r²SCAN+rVV10 gives RbB2F7 in C2/c, no. 15 a ΔE_f of -3.2 eV per atom. r2SCAN gives CsVF6 in R-3 a ΔE_f of -3.1 eV per atom. r2SCAN predicts that MgPtAl in P4/nmm, no. 129 has a ΔE_f of -0.8 eV per atom. r2SCAN gives Ti2BSb in P6_3/mmc, no. 194 a ΔE_f of -0.6 eV per atom. r²SCAN+rVV10 predicts that CuZn4Te4Br in Cm, no. 8 has a ΔE_f of -0.5 eV per atom. r²SCAN+rVV10 gives YCBr in C2/m, no. 12 a ΔE_f of -1.3 eV per atom. r²SCAN+rVV10 gives YNiTe4 in P4/nmm, no. 129 a ΔE_f of -0.7 eV per atom. HSE06 gives CaGaAlO4 in P1, no. 1 a ΔE_f of -2.7 eV per atom. r2SCAN predicts that MgBeF4 in I4_1/a, no. 88 has a ΔE_f of -3.6 eV per atom. r2SCAN gives YRh4Be6 in P-6m2, no. 187 a ΔE_f of -0.4 eV per atom. r2SCAN gives VReO6 in P1, no. 1 a ΔE_f of -2.0 eV per atom. HSE06+D3 predicts that Zn2H3(BF4) in C2, no. 5 has a ΔE_f of -1.5 eV per atom. r²SCAN+rVV10 predicts that AgGaSe2 in P-4m2, no. 115 has a ΔE_f of -0.5 eV per atom. Measurements on AgGaSe2 (I-42d) find a formation enthalpy of -239.4 kJ/mol (298 K, EMF). optB86b-vdW gives NaNbSe2 in P63/mmc a ΔE_f of -1.1 eV per atom. r²SCAN+rVV10 gives CsAg2PS4 in C2/c a ΔE_f of -0.6 eV per atom. r²SCAN+D4 gives La2O2(CO3) in Cmcm a ΔE_f of -3.1 eV per atom.